Br/Al(110) with 13.3 Br atoms nm⁻² adsorbed on the originally clean surface, 0.90 nm² cell
functional: rev-vdW-DF2//r2SCAN+rVV10
remark: a rebuilt layer, which a real surface needn't reach; r2SCAN+rVV10 missed its lab check on level shifts
work function: 5.58 eV
change in work function from the unmodified surface: 1.33 eV

dissociative attachment process e + NiI<sub>2</sub> → I + NiI⁻ in the gas phase
functional: PBE0-D3(BJ)//ωB97X-D3(BJ)
remark: not checked against measurements; a ground state's spin is unsure
thermochemical threshold energy at 0 K: 1.11 eV

Y-substituted polar orthorhombic Hf<sub>0.5</sub>Zr<sub>0.5</sub>O<sub>2</sub> with Y on 6.25% of cation sites, having compensating vacancies on 1.56% and uncompensated vacancies on 1.56% of its O sites, stress-free, one quasi-random Hf15Zr15Y2O62 cell, uniform polarization reversal with the polar and spacer layers swapping roles
functional: DFT-r2SCAN
remark: not checked against measurements; an electronic state is unsure
energy of the reversed state relative to the start, with the dopants left in place: 15.3 meV per formula unit
spontaneous polarization (half the charge switched along c): 43.3 μC/cm²

gas-phase ion-pair formation e⁻ + Al(iPr)Cl → AlCl⁻ + iPr⁺ + e⁻
functional: B2GP-PLYP-D3(BJ)//ωB97X-D3(BJ)
remark: not checked against measurements
thermochemical threshold energy at 0 K: 8.30 eV

defect-free Al–O bond near the amorphous Al<sub>2</sub>O<sub>3</sub>/bixbyite In<sub>2</sub>O<sub>3</sub>(001) heterointerface, 2.0 Å into the amorphous Al2O3 from interface 2, total charge 0, reaction: Al-O + H2 → Al-H + H-O
functional: HISS
remark: one path at one site in one model; may include a change elsewhere in the stack; not checked against measurements
forward barrier: 0.45 eV
reverse barrier: 0.69 eV
reaction energy (final less initial state): -0.24 eV

In-Ga-Zn oxide (amorphous, 1:1:2 metal atomic ratio), O atom (bonded to 1 In, 1 Ga and 2 Zn at 1.95 to 2.16 Å), defect-free, quenched sample 2
functional: r2SCAN with semicore states
remark: such values missed their lab check; a learned potential made the glass
quadrupole coupling C_Q of ¹⁷O: -2.31 MHz

bimolecular surface reaction of Zn(C<sub>2</sub>H<sub>5</sub>) and RuOF<sub>4</sub> adsorbates to Zn(C<sub>2</sub>H<sub>5</sub>)F and RuOF<sub>3</sub> adsorbates on the (0001) face of ruthenium
functional: RPBE//rev-vdW-DF2
remark: a lower minimum lies just before the saddle
activation barrier from the separately adsorbed reactants: 0.10 eV

In-Ga-Zn oxide (amorphous, 1:3:2 metal atomic ratio), O atom (bonded to 2 In and 1 Ga; 2.60 Å from the defect) at interstitial H (charge -1; as H on metal; nearest metals Zn at 1.7 Å, In at 1.8 Å, Ga at 2.8 Å, In at 3.2 Å and Zn at 3.2 Å)
functional: LAK on r2SCAN geometries
remark: such values missed their lab check; a learned potential made the glass; the structure isn't a minimum in HSE06; usually not the lowest form at this charge
quadrupole coupling C_Q of ¹⁷O: 4.00 MHz

a-Al<sub>2</sub>O<sub>3</sub>/a-InGaZnO<sub>4</sub> stack, O atom (bonded to 1 H at 0.99 Å, 1 Ga at 1.88 Å and 1 In at 2.23 Å; bonded to the added H; 3.8 Å into the amorphous InGaZnO4 from the interface) at interstitial H (charge +1; 4.7 Å into the amorphous InGaZnO4 from the interface) in a stack
functional: PBEsol ΔSCF on HSE06 geometries
remark: atoms' shifts narrowly missed their lab check; one small model of the interface; includes a wider rearrangement of the stack
final-state (screening) part of the O 1s shift (relative to the same atom without the defect): 0.67 eV

cubic Au<sub>2</sub>Bi in No. 227, r2SCAN structure
functional: DFT-r2SCAN
ballistic conductance per area (across the (001) plane): 0.319 ×10¹⁵ S/m²
ballistic conductance per area (across the (110) plane): 0.334 ×10¹⁵ S/m²
ballistic conductance per area (across the (111) plane): 0.331 ×10¹⁵ S/m²

amorphous SiO<sub>2</sub> film surface with an areal OH density of 4.1/nm², reaction O-H* + Ru(dmpd)2 → O-Ru(dmpd)* + Hdmpd (Ru(dmpd)2 = bis(2,4-dimethylpentadienyl)ruthenium) at a full inhibitor layer of acetic acid (bound by AcOH + OH* → C2H3O2* + H2O; 3.4 per nm²), less one molecule per cell,, 1.45 nm² cell, gas at 10 Pa
functional: transition-state theory on rev-vdW-DF2//r2SCAN+rVV10
remark: not checked against measurements; a lower path may exist; a spectator ligand has slipped on or left its metal; an unconfirmed saddle; one patch of a glass that a learned potential made; the slab has a lower form; with estimated vibrations
log10 of the rate constant of the reaction from the adsorbed state in s⁻¹ (250 °C): -6.5

the gas-phase silylation CuCl + Si2H6 → Cu(SiH3) + SiH3Cl
functional: r2SCAN-D4//ωB97X-D3(BJ)
remark: not checked against measurements; the saddle lies below the separated products
activation enthalpy at 298 K (from separated reactants, singlet path): -71.3 kJ/mol